Formula, Space group, Case, Functional, Remark, Seebeck coefficient at 600 K and a carrier concentration of 1e+18 cm⁻³ [uV/K], Seebeck coefficient at 600 K and a carrier concentration of 1e+19 cm⁻³ [uV/K], Seebeck coefficient at 600 K and a carrier concentration of 1e+20 cm⁻³ [uV/K], Seebeck coefficient at 600 K and a carrier concentration of 1e+21 cm⁻³ [uV/K]
Ba2Sc2O5, Pbam, holes, r2SCAN+SOC, "The holes are so heavy that they may hop rather than move in bands, which the calculation assumes", 787, 589, 390, 191
F₆Mg₂Sn, P3̄1m, free carriers (electrons), HSE06+SOC, -, -660, -464, -279, -124
BiFO₃S, P2₁/m, free carriers (electrons), HSE06+SOC, -, -672, -474, -280, -116
CaO₅SiSn, C2/c, hole carriers, HSE06+SOC, -, 754, 556, 357, 160